First-principles data

Task: estimate the HSE06 ΔSCF on r²SCAN+rVV10 geometries result for a surface C atom (bonded to 3 Si, and to Si of the adsorbate; level with the adsorbate-free surface's top heavy atom) beside reacted SiH2Cl2 (split into ClH2Si (on C and Si) and Cl (on Si)) on 4H-SiC (11-20), clean (θ = 0.93 nm⁻²) (remark: its lab check passed, but had no case like this; other products may be lower).
Answer: core-level C 1s binding energy (from the vacuum level of the adsorbate-free surface, calibrated to one measured line) 288.94 eV and core-level C 1s binding-energy shift (relative to the substrate's own line) 1.04 eV

Q: What does HISS give for Mn_Sn in rutile SnO2 [P42/mnm] (N↑ − N↓ equivalent to 3 μB at q = 0 and 4 μB at q = -1) (remark: such values missed their lab check)?
A: The vertical emission energy if radiative (electron capture at charge 0) is 0.25 eV, the vertical photoionization energy (electron release from charge -1) is 2.71 eV, the vertical emission energy if radiative (hole capture at charge -1) is 1.34 eV and the vertical photoionization energy (hole release from charge 0) is 3.80 eV.

Task: estimate the r²SCAN result for an O atom (bonded to 3 Ga; 2.62 Å from the defect) at an O vacancy (charge 0; the missing O was bonded to 3 Ga; nearest metals Ga at 1.4 Å, Ga at 1.8 Å, Ga at 2.2 Å, Ga at 2.8 Å and Ga at 3.0 Å) in Ga2O3 in the amorphous phase (remark: such values missed their lab check; a learned potential made the glass).
Answer: quadrupole coupling C_Q of ¹⁷O 5.59 MHz and field-gradient asymmetry η 0.53

Q: What does transition-state theory on r²SCAN+rVV10 give for the etch step CH3Cl(g) → CH3 (on 1 Al) + Cl (on 1 Al) (CH3Cl breaking its C-Cl bond) on pristine Al(111) surface (1.10 nm² supercell) (remark: not checked against measurements)?
A: The log10 of the rate of crossing the barrier in s⁻¹ (from the gas at 1 Torr, per free site, 25 °C) is -2.4, the log10 of the rate of crossing the barrier in s⁻¹ (from the gas at 1 Torr, per free site, 250 °C) is 0.3, the log10 of the rate of crossing the barrier in s⁻¹ (from the gas at 1 Torr, per free site, 600 °C) is 2.0, the log10 of the rate constant of crossing the barrier in s⁻¹ (from the adsorbed state, 25 °C) is 3.7, the log10 of the rate constant of crossing the barrier in s⁻¹ (from the adsorbed state, 250 °C) is 7.8 and the log10 of the rate constant of crossing the barrier in s⁻¹ (from the adsorbed state, 600 °C) is 10.1.

Q: What does PBEsol ΔSCF on r²SCAN+rVV10 geometries give for a Hf atom (in HfI3; bonded to 3 I, and to 4 Si and 3 Co of the surface) of reacted HfI4 (split into HfI3 (on Co and Si) and I (on Co and Si)) on adsorbate-free (111) surface of CoSi2 with Si/Co/Si as its top three atomic layers (θ = 0.91 nm⁻²) (remark: its lab check passed, but had no case like this; its calibration, in a metal, may not carry over; other products may be lower; less sure for a transition metal in a compound)?
A: The core-level Hf 4f7/2 binding energy (from the Fermi level, calibrated to one measured line) is 15.28 eV.

Task: estimate the r²SCAN result for TaAl3 [I4/mmm] (D0_22, constant P = −2 GPa, shear in the [010] direction on the (001) plane, other stress components relaxed, stress and strain relative to the hydrostatic reference).
Answer: distance between the Ta-Al neighbours that the load stretches most (at 17.5% shear strain) 3.244 Å

Q: What does r²SCAN+rVV10 give for the removal of one surface atom as NH3(g) on initially clean GaN(10-10) with 6.1 adsorbed HBr molecules per nm² (0.99 nm² supercell) (remark: not checked against measurements; an upper bound)?
A: The removal energy (at the easiest site found, with any ligands taken from the surface) is 3.89 eV.

Task: estimate the ωB97M-V//r²SCAN+rVV10 result for the etch step (*O)SiF3 + HCl(g) + H2O(g) → *OH + H2O(g) + SiClF3(g) (HCl breaking the last Si-O back bond, with H2O as the proton's relay; once the site has reacted with 2 HF) on amorphous SiO2 with 4.1 OH per nm² (at a site where one Si atom starts bonded to F at 1.56, F at 1.57, F at 1.57, O at 1.60 Å, 1.45 nm² cell) (remark: r2SCAN+rVV10 missed its lab check on barriers; one patch of a glass that a learned potential made; one site of one small amorphous model; the surface is metastable, as it has a lower form).
Answer: activation barrier (from the adsorbed state) 0.95 eV, transition-state energy (relative to the separated reactants) 0.06 eV, reverse barrier (from the adsorbed products) 0.38 eV and overall barrier (largest rise from any state to a later one, desorption included) 1.27 eV

Q: What does HSE06 ΔSCF on r²SCAN geometries give for Cd_Ga-Si_Ga in zinc-blende GaP [F-43m] (charge 0, atom: P with 1 Si at 2.24 Å, 2 Ga at 2.37 Å and 1 Cd at 2.53 Å, 2.2 Å from the defect) (remark: such values missed their lab check, which had only other elements; one k-point can split like atoms by about 0.3 eV)?
A: The core-level P 2p binding-energy shift (relative to the perfect crystal) is 0.03 eV.

Task: estimate the HSE06-D3(BJ) result for the band of the antisymmetric N-H stretch of weakly hydrogen-bonded NH2 bonded to Si (3 modes per cell) at the reacting site before the step N-H* + RuCp2 → N-Ru(C5H5)* + CpH on β-Si3N4(0001) with surface densities of 6.0 nm⁻² for NH2 and 6.0 nm⁻² for NH (1.5 nm² surface cell) (remark: such values missed their lab check in r2SCAN+rVV10).
Answer: harmonic wavenumber (intensity-weighted mean) 3652 cm-1

Q: What does GGA-PBEsol give for Ti dopant at the coincident-lattice interphase boundary between Rh(111) and body-centred cubic Ta(110) (solute coverage 1 atom per 0.75 nm², 6:5 coincidence cell, 19.5° rotation, Ta strained -0.4% and -2.4%) (remark: not checked against measurements; an idealized interface, with no sites tried inside the Ta)?
A: The segregation energy from a substitutional site in bulk Rh (negative if bound) (most stable site) is 0.02 eV.

Q: What does optB88-vdW//rev-vdW-DF2 give for Ir(acac)3 adsorbed on Ir(211) precovered with 5.5 CO per nm² (1.82 nm² cell, acac: acetylacetonate) (remark: the same calculation in rev-vdW-DF2 missed its lab check on clean surfaces)?
A: The adsorption energy (negative if bound) is -2.30 eV and the change in adsorption energy from the clean surface (positive if weaker) is 1.03 eV.